formula	case	method	remark	magnitude of the difference between its faces' vacuum levels [eV]
isolated slab with 5 metal-atom layers built from bulk P21/c Hf0.5Zr0.5O2 in the (111) orientation	Hf and Zr in alternate planes, with 4 × (O replaced by 2 F) on each face per 49 Å² cell	r²SCAN on r²SCAN+rVV10 geometries	not checked against measurements	0.01
a free-standing (010) film of 6 cation layers cut from antipolar orthorhombic (Pbca) ZrO2	indexed on a 10.1 × 5.3 × 5.1 Å cell, with 2 HF taken up on each face per 51 Å² cell	PBEsol on r²SCAN+rVV10 geometries	not checked against measurements; sensitive to the arrangement of H	0.01
isolated slab with 8 metal-atom layers built from bulk P21/c HfO2 in the (-101) orientation	with 5 H2O taken up on each face per 35 Å² cell	PBEsol on r²SCAN+rVV10 geometries	not checked against measurements; some molecules are loosely bound and turn easily; sensitive to the arrangement of H	0.00
freestanding Ga2O3 membrane with (100) faces and 6 cation layers, taken from the β polymorph (C2/m)	indexed on a 12.2 × 3.0 × 5.8 Å cell, 2×1 cell, with 5 H2O taken up on each face per 35 Å² cell	LDA on r²SCAN+rVV10 geometries	not checked against measurements; some molecules are loosely bound and turn easily; sensitive to the arrangement of H	0.05